Relaxed structures from a DFT study of Si2H6 adsorbed on Si-terminated TaSi2(10-12) precovered with 7.9 Br per nm²

They can include metastable forms and reference structures, such as a clean host or a free molecule. Learned potentials proposed many of the starting structures, and made any amorphous part.

A slab (Br12H6Si62Ta27), relaxed in rev-vdW-DF2 with the first 45 atoms held:
107
Lattice="14.3049 0 0 -4.6427 10.6756 0 0 0 27.5" pbc="T T F"
Si 10.787 1.638 6
Si 6.519 2.264 6.038
Si -0.298 5.197 6
Si 9.74 5.822 6.038
Si 2.923 8.755 6
Si -1.344 9.381 6.038
Si 13.721 0.529 6.488
Si 2.636 4.087 6.488
Si 5.857 7.646 6.488
Ta 8.317 0.564 6.88
Si 4.068 1.101 6.86
Ta 11.538 4.123 6.88
Si 7.289 4.66 6.86
Ta 0.454 7.681 6.88
Si 10.509 8.218 6.86
Ta 0.257 3.004 7.31
Ta 3.478 6.563 7.31
Ta 6.698 10.121 7.31
Ta 1.67 0.107 7.74
Ta 4.891 3.665 7.74
Ta 8.112 7.224 7.74
Si 9.069 3.049 7.759
Si -2.015 6.607 7.759
Si 1.205 10.166 7.759
Si 12.182 1.921 8.132
Si 1.098 5.48 8.132
Si 4.319 9.038 8.132
Si 6.761 2.045 8.581
Si 2.493 2.671 8.62
Si 9.981 5.604 8.581
Si 5.714 6.229 8.62
Si -1.103 9.162 8.581
Si 8.935 9.788 8.62
Si 9.695 0.936 9.069
Si -1.389 4.494 9.069
Si 1.831 8.053 9.069
Si 0.042 1.508 9.442
Si 3.263 5.067 9.442
Si 6.483 8.625 9.442
Ta 4.291 0.971 9.461
Ta 7.512 4.53 9.461
Ta 10.733 8.088 9.461
Ta 10.536 3.411 9.891
Ta -0.548 6.97 9.891
Ta 2.672 10.528 9.891
Ta 11.949 0.525 10.277
Si 5.06 3.455 10.317
Ta 0.853 4.091 10.315
Si 8.26 6.986 10.312
Ta 4.101 7.621 10.342
Si -2.769 10.599 10.34
Si 8.19 2.328 10.703
Si 11.333 5.859 10.66
Si 0.284 9.43 10.704
Si 2.701 2.441 11.127
Si 4.939 10.225 11.132
Si 12.802 3.108 11.159
Si 1.73 6.699 11.212
Si 9.128 9.573 11.194
Si 5.891 5.992 11.316
Si 5.695 1.335 11.716
Si -2.186 8.533 11.74
Si 8.874 4.908 11.825
Ta 6.766 8.555 11.946
Ta 0.276 1.45 12.026
Ta 3.493 4.901 11.983
Si -0.896 5.439 12.024
Si 2.448 8.999 12.063
Si 10.392 1.923 12.181
Ta 9.783 7.364 12.341
Ta 6.556 3.728 12.432
Ta 3.287 0.281 12.575
Ta 7.992 0.803 12.797
Ta 11.152 4.443 12.834
Si 12.222 0.307 12.856
Ta 0.054 7.943 12.893
Si 1.147 5.16 12.992
Si 4.475 8.12 12.972
Si -3.746 9.921 13.126
Si 4.176 2.721 13.194
Si 7.438 6.355 13.264
Si 0.994 10.27 13.486
Si -2.224 6.761 13.562
Si 12.781 2.562 13.721
Si 1.777 2.948 13.735
Si 8.879 3.125 13.721
Si 5.46 10.209 13.84
Br 3.919 6.289 14.348
Br 9.735 8.633 14.869
Br 5.593 3.34 15.009
Br -1.644 10.598 15.201
Br 6.941 0.221 15.281
Br 0.652 7.515 15.343
Br 11.597 5.398 15.437
Br 7.385 6.293 15.54
Br 12.907 1.986 15.924
Br 9.063 3.008 16.001
Br 1.936 3.323 15.984
Br 5.783 9.748 16.039
H -2.192 7.897 17.257
H 0.352 10.649 17.804
H -3.136 9.855 18.332
Si -2.141 8.749 18.481
H 1.031 8.519 18.747
Si 0.014 9.611 18.823
H -2.536 7.911 19.654
H 0.095 10.239 20.176

A slab (Br12H6Si62Ta27), relaxed in rev-vdW-DF2 with the first 45 atoms held:
107
Lattice="14.3049 0 0 -4.6427 10.6756 0 0 0 27.5" pbc="T T F"
Si 10.787 1.638 6
Si 6.519 2.264 6.038
Si -0.298 5.197 6
Si 9.74 5.822 6.038
Si 2.923 8.755 6
Si -1.344 9.381 6.038
Si 13.721 0.529 6.488
Si 2.636 4.087 6.488
Si 5.857 7.646 6.488
Ta 8.317 0.564 6.88
Si 4.068 1.101 6.86
Ta 11.538 4.123 6.88
Si 7.289 4.66 6.86
Ta 0.454 7.681 6.88
Si 10.509 8.218 6.86
Ta 0.257 3.004 7.31
Ta 3.478 6.563 7.31
Ta 6.698 10.121 7.31
Ta 1.67 0.107 7.74
Ta 4.891 3.665 7.74
Ta 8.112 7.224 7.74
Si 9.069 3.049 7.759
Si -2.015 6.607 7.759
Si 1.205 10.166 7.759
Si 12.182 1.921 8.132
Si 1.098 5.48 8.132
Si 4.319 9.038 8.132
Si 6.761 2.045 8.581
Si 2.493 2.671 8.62
Si 9.981 5.604 8.581
Si 5.714 6.229 8.62
Si -1.103 9.162 8.581
Si 8.935 9.788 8.62
Si 9.695 0.936 9.069
Si -1.389 4.494 9.069
Si 1.831 8.053 9.069
Si 0.042 1.508 9.442
Si 3.263 5.067 9.442
Si 6.483 8.625 9.442
Ta 4.291 0.971 9.461
Ta 7.512 4.53 9.461
Ta 10.733 8.088 9.461
Ta 10.536 3.411 9.891
Ta -0.548 6.97 9.891
Ta 2.672 10.528 9.891
Ta 11.951 0.5 10.343
Si 5.083 3.462 10.328
Ta 0.864 4.08 10.272
Si 8.267 7.017 10.306
Ta 4.072 7.639 10.298
Si -2.822 10.553 10.317
Si 8.134 2.303 10.691
Si 11.408 5.873 10.693
Si 0.261 9.447 10.693
Si 12.803 3.093 11.121
Si 5.913 6.005 11.132
Si 2.687 2.448 11.188
Si 1.731 6.684 11.17
Si 4.918 10.212 11.231
Si 9.097 9.56 11.301
Si 5.632 1.345 11.742
Si 8.938 4.916 11.674
Si -2.224 8.469 11.758
Ta 0.328 1.431 11.941
Ta 3.502 5.017 12.028
Ta 6.681 8.438 12.016
Si 10.301 1.838 12.058
Si -0.665 5.447 12.134
Si 2.358 9.02 12.103
Ta 3.304 0.238 12.394
Ta 9.728 7.304 12.418
Ta 6.542 3.801 12.48
Ta 11.232 4.329 12.799
Ta 0.023 7.939 12.794
Ta 7.838 0.921 12.889
Si 1.163 3.903 12.851
Si 12.349 1.045 12.982
Si 4.123 2.8 13.099
Si 7.378 6.212 13.205
Si 4.384 8.937 13.214
Si -3.678 9.898 13.277
Si 8.92 3.196 13.432
Si -2.293 6.66 13.49
Si 1.77 6.22 13.735
Si 4.964 6.576 13.661
Si 0.927 10.199 13.73
Si -0.932 3.119 13.841
Br 7.325 9.786 14.303
Br 3.077 1.649 14.834
Br 6.489 2.56 14.922
Br 8.851 6.884 15.017
Br 4.229 10.507 15.124
Br 10.183 3.746 15.305
Br -1.145 7.532 15.279
Br -3.769 9.916 15.574
Br 1.863 5.571 15.932
Br 5.225 6.708 15.944
Br 0.949 10.073 16.043
Br -0.631 2.719 16.059
H 4.371 3.667 17.041
H 2.746 0.458 17.942
Si 4.515 3.08 18.405
H 5.817 2.349 18.475
H 1.43 2.344 18.715
Si 2.733 1.629 18.871
H 4.54 4.197 19.397
H 2.835 1.123 20.273

A slab (Br12H6Si62Ta27), relaxed in rev-vdW-DF2 with the first 45 atoms held:
107
Lattice="14.3049 0 0 -4.6427 10.6756 0 0 0 27.5" pbc="T T F"
Si 10.787 1.638 6
Si 6.519 2.264 6.038
Si -0.298 5.197 6
Si 9.74 5.822 6.038
Si 2.923 8.755 6
Si -1.344 9.381 6.038
Si 13.721 0.529 6.488
Si 2.636 4.087 6.488
Si 5.857 7.646 6.488
Ta 8.317 0.564 6.88
Si 4.068 1.101 6.86
Ta 11.538 4.123 6.88
Si 7.289 4.66 6.86
Ta 0.454 7.681 6.88
Si 10.509 8.218 6.86
Ta 0.257 3.004 7.31
Ta 3.478 6.563 7.31
Ta 6.698 10.121 7.31
Ta 1.67 0.107 7.74
Ta 4.891 3.665 7.74
Ta 8.112 7.224 7.74
Si 9.069 3.049 7.759
Si -2.015 6.607 7.759
Si 1.205 10.166 7.759
Si 12.182 1.921 8.132
Si 1.098 5.48 8.132
Si 4.319 9.038 8.132
Si 6.761 2.045 8.581
Si 2.493 2.671 8.62
Si 9.981 5.604 8.581
Si 5.714 6.229 8.62
Si -1.103 9.162 8.581
Si 8.935 9.788 8.62
Si 9.695 0.936 9.069
Si -1.389 4.494 9.069
Si 1.831 8.053 9.069
Si 0.042 1.508 9.442
Si 3.263 5.067 9.442
Si 6.483 8.625 9.442
Ta 4.291 0.971 9.461
Ta 7.512 4.53 9.461
Ta 10.733 8.088 9.461
Ta 10.536 3.411 9.891
Ta -0.548 6.97 9.891
Ta 2.672 10.528 9.891
Ta 11.949 0.517 10.27
Si 5.045 3.454 10.305
Ta 0.852 4.092 10.315
Si 8.264 7.003 10.318
Ta 4.097 7.621 10.336
Si -2.781 10.572 10.344
Si 8.183 2.312 10.694
Si 11.33 5.883 10.678
Si 0.272 9.432 10.696
Si 2.686 2.428 11.13
Si 4.937 10.21 11.127
Si 12.807 3.105 11.16
Si 1.727 6.678 11.2
Si 9.147 9.571 11.214
Si 5.877 6.004 11.304
Si 5.7 1.336 11.695
Si 8.862 4.908 11.751
Si -2.215 8.469 11.826
Ta 6.766 8.549 11.946
Ta 0.274 1.434 12.032
Ta 3.482 4.879 11.986
Si 2.442 8.989 12.045
Si 10.408 1.89 12.133
Si -0.924 5.467 12.063
Ta 6.507 3.747 12.419
Ta 9.743 7.349 12.401
Ta 3.319 0.245 12.514
Si 12.228 0.345 12.849
Ta 7.994 0.771 12.805
Ta 11.107 4.384 12.794
Ta 0.08 7.942 12.861
Si 1.126 5.166 13.001
Si 4.471 8.148 12.981
Si 4.153 2.679 13.197
Si -3.732 9.94 13.207
Si 7.391 6.321 13.275
Si 8.785 3.108 13.494
Si 0.998 10.288 13.468
Si 12.85 2.657 13.737
Si 1.747 2.959 13.731
Si -2.295 6.657 13.733
Si 5.484 10.234 13.842
Br 3.94 6.261 14.311
Br 9.4 8.709 14.817
Br 5.598 3.349 15.013
Br -1.875 10.338 15.092
Br 0.888 7.554 15.234
Br 6.944 0.239 15.29
Br 9.939 3.995 15.279
Br 7.225 6.348 15.566
Br 12.951 2.002 15.931
Br 1.974 3.243 15.991
Br -2.281 6.632 16.025
Br 5.781 9.846 16.062
H 4.434 1.232 17.561
H -3.711 10.409 17.627
H -0.188 9.527 18.026
Si 3.995 0.182 18.53
Si 1.666 0.208 18.838
H 1.208 1.592 19.163
H 4.663 0.449 19.84
H -3.325 9.988 19.983

A slab (Br12H6Si62Ta27), relaxed in rev-vdW-DF2 with the first 45 atoms held:
107
Lattice="14.3049 0 0 -4.6427 10.6756 0 0 0 27.5" pbc="T T F"
Si 10.787 1.638 6
Si 6.519 2.264 6.038
Si -0.298 5.197 6
Si 9.74 5.822 6.038
Si 2.923 8.755 6
Si -1.344 9.381 6.038
Si 13.721 0.529 6.488
Si 2.636 4.087 6.488
Si 5.857 7.646 6.488
Ta 8.317 0.564 6.88
Si 4.068 1.101 6.86
Ta 11.538 4.123 6.88
Si 7.289 4.66 6.86
Ta 0.454 7.681 6.88
Si 10.509 8.218 6.86
Ta 0.257 3.004 7.31
Ta 3.478 6.563 7.31
Ta 6.698 10.121 7.31
Ta 1.67 0.107 7.74
Ta 4.891 3.665 7.74
Ta 8.112 7.224 7.74
Si 9.069 3.049 7.759
Si -2.015 6.607 7.759
Si 1.205 10.166 7.759
Si 12.182 1.921 8.132
Si 1.098 5.48 8.132
Si 4.319 9.038 8.132
Si 6.761 2.045 8.581
Si 2.493 2.671 8.62
Si 9.981 5.604 8.581
Si 5.714 6.229 8.62
Si -1.103 9.162 8.581
Si 8.935 9.788 8.62
Si 9.695 0.936 9.069
Si -1.389 4.494 9.069
Si 1.831 8.053 9.069
Si 0.042 1.508 9.442
Si 3.263 5.067 9.442
Si 6.483 8.625 9.442
Ta 4.291 0.971 9.461
Ta 7.512 4.53 9.461
Ta 10.733 8.088 9.461
Ta 10.536 3.411 9.891
Ta -0.548 6.97 9.891
Ta 2.672 10.528 9.891
Ta 11.95 0.518 10.272
Si 5.045 3.454 10.304
Ta 0.852 4.09 10.313
Si 8.262 7 10.316
Ta 4.098 7.62 10.335
Si -2.772 10.573 10.347
Si 8.183 2.313 10.693
Si 11.331 5.882 10.676
Si 0.272 9.432 10.7
Si 2.686 2.426 11.131
Si 4.938 10.21 11.127
Si 12.806 3.107 11.159
Si 1.728 6.68 11.199
Si 9.141 9.566 11.205
Si 5.881 6.006 11.305
Si 5.696 1.334 11.704
Si 8.862 4.908 11.748
Si -2.208 8.464 11.833
Ta 6.766 8.549 11.945
Ta 0.272 1.442 12.03
Ta 3.484 4.884 11.983
Si 2.445 8.989 12.046
Si 10.408 1.888 12.135
Si -0.921 5.462 12.06
Ta 6.509 3.748 12.417
Ta 9.749 7.346 12.393
Ta 3.299 0.247 12.557
Ta 7.992 0.774 12.803
Ta 11.107 4.384 12.791
Si 12.231 0.339 12.851
Ta 0.085 7.94 12.862
Si 1.13 5.163 12.997
Si 4.474 8.141 12.979
Si 4.153 2.69 13.189
Si -3.746 9.931 13.165
Si 7.401 6.329 13.275
Si 8.785 3.11 13.493
Si 0.998 10.282 13.472
Si 12.845 2.655 13.735
Si 1.754 2.959 13.738
Si -2.284 6.648 13.73
Si 5.483 10.229 13.84
Br 3.951 6.257 14.312
Br 9.489 8.723 14.831
Br 5.599 3.352 15
Br 0.908 7.552 15.231
Br -1.756 10.436 15.166
Br 6.943 0.246 15.289
Br 9.941 3.996 15.277
Br 7.248 6.364 15.568
Br 12.95 2.003 15.928
Br 1.975 3.283 15.99
Br -2.251 6.604 16.018
Br 5.776 9.836 16.061
H 4.422 5.317 17.419
H 7.674 3.389 17.573
H 5.77 2.045 18.232
Si 6.584 3.248 18.586
Si 5.23 5.165 18.665
H 6.074 6.386 18.841
H 4.297 5.06 19.826
H 7.212 3.02 19.922

A slab (Br12H6Si62Ta27), relaxed in rev-vdW-DF2 with the first 45 atoms held:
107
Lattice="14.3049 0 0 -4.6427 10.6756 0 0 0 27.5" pbc="T T F"
Si 10.787 1.638 6
Si 6.519 2.264 6.038
Si -0.298 5.197 6
Si 9.74 5.822 6.038
Si 2.923 8.755 6
Si -1.344 9.381 6.038
Si 13.721 0.529 6.488
Si 2.636 4.087 6.488
Si 5.857 7.646 6.488
Ta 8.317 0.564 6.88
Si 4.068 1.101 6.86
Ta 11.538 4.123 6.88
Si 7.289 4.66 6.86
Ta 0.454 7.681 6.88
Si 10.509 8.218 6.86
Ta 0.257 3.004 7.31
Ta 3.478 6.563 7.31
Ta 6.698 10.121 7.31
Ta 1.67 0.107 7.74
Ta 4.891 3.665 7.74
Ta 8.112 7.224 7.74
Si 9.069 3.049 7.759
Si -2.015 6.607 7.759
Si 1.205 10.166 7.759
Si 12.182 1.921 8.132
Si 1.098 5.48 8.132
Si 4.319 9.038 8.132
Si 6.761 2.045 8.581
Si 2.493 2.671 8.62
Si 9.981 5.604 8.581
Si 5.714 6.229 8.62
Si -1.103 9.162 8.581
Si 8.935 9.788 8.62
Si 9.695 0.936 9.069
Si -1.389 4.494 9.069
Si 1.831 8.053 9.069
Si 0.042 1.508 9.442
Si 3.263 5.067 9.442
Si 6.483 8.625 9.442
Ta 4.291 0.971 9.461
Ta 7.512 4.53 9.461
Ta 10.733 8.088 9.461
Ta 10.536 3.411 9.891
Ta -0.548 6.97 9.891
Ta 2.672 10.528 9.891
Ta 11.949 0.517 10.27
Si 5.045 3.454 10.305
Ta 0.852 4.092 10.315
Si 8.264 7.003 10.318
Ta 4.097 7.621 10.336
Si -2.781 10.572 10.344
Si 8.183 2.312 10.694
Si 11.33 5.883 10.678
Si 0.272 9.433 10.696
Si 2.686 2.428 11.13
Si 4.937 10.21 11.127
Si 12.807 3.105 11.16
Si 1.727 6.678 11.2
Si 9.147 9.571 11.214
Si 5.877 6.004 11.304
Si 5.7 1.336 11.695
Si 8.862 4.908 11.751
Si -2.215 8.469 11.827
Ta 6.766 8.549 11.946
Ta 0.274 1.433 12.032
Ta 3.482 4.879 11.986
Si 2.442 8.988 12.045
Si 10.408 1.889 12.133
Si -0.923 5.467 12.063
Ta 6.507 3.747 12.419
Ta 9.743 7.349 12.401
Ta 3.319 0.245 12.514
Si 12.228 0.345 12.849
Ta 7.994 0.771 12.805
Ta 11.108 4.383 12.794
Ta 0.08 7.942 12.861
Si 1.126 5.165 13.002
Si 4.472 8.149 12.981
Si 4.153 2.679 13.197
Si -3.732 9.939 13.206
Si 7.392 6.321 13.275
Si 8.785 3.108 13.494
Si 0.998 10.287 13.467
Si 12.85 2.657 13.738
Si 1.747 2.958 13.732
Si -2.295 6.657 13.733
Si 5.485 10.235 13.842
Br 3.94 6.262 14.31
Br 9.401 8.71 14.818
Br 5.598 3.349 15.013
Br -1.873 10.338 15.092
Br 0.888 7.553 15.234
Br 6.943 0.238 15.291
Br 9.939 3.995 15.279
Br 7.225 6.349 15.566
Br 12.951 2.002 15.931
Br 1.975 3.241 15.992
Br -2.281 6.633 16.025
Br 5.781 9.847 16.062
H 4.419 1.216 17.592
H -3.736 10.419 17.615
H -0.222 9.505 18.033
Si 3.966 0.158 18.546
Si 1.635 0.196 18.837
H 1.183 1.578 19.178
H 4.626 0.407 19.864
H -3.371 9.962 19.966
